DFT results

## amorphous InGaZnO4, O atom (bonded to 3 In and 1 Ga; 2.92 Å from the defect) at interstitial H (charge -1; as a hydroxyl; nearest metals Zn at 2.4 Å, Zn at 2.5 Å, Zn at 2.6 Å, In at 2.6 Å and Ga at 2.8 Å)
DFT-r2SCAN results
remark: not checked against measurements; a learned potential made the glass; it may ionize in a larger cell; metals trap two of the electrons, and in HSE06 such forms are almost never as stable as charge +1; without the cell's charged background, about 0.2 eV higher per unit of positive charge; with the core hole its sign may differ
initial-state O 1s core-level binding energy shift relative to the O average in the defect-free film: 0.02 eV
O 1s binding energy shift in the initial-state approximation, relative to the same atom without the defect: -0.05 eV